Computed values

formula & case & theory & remark & result \\
\hline
Al(N(CH3)2)(CH3O) adsorbed on Al-terminated Al3Ta(110) & - & rev-vdW-DF2 & - & shortest bond from adsorbate Al to surface Ta 2.61 Å; shortest bond from adsorbate Al to surface Al 2.66 Å; shortest bond from adsorbate N to surface Al 2.14 Å; shortest bond from adsorbate O to surface Al 2.02 Å; Al-N bond length within the adsorbate 1.94 Å; C-N bond length within the adsorbate 1.48 Å \\
AlEt3 adsorbed on bare θ-TaN(0001), ending in Ta & molecular adsorption, coverage 1.12 nm⁻² & vdW-DF2 & the surface is metastable, as it has a lower form & shortest bond from adsorbate Al to surface Ta 2.88 Å \\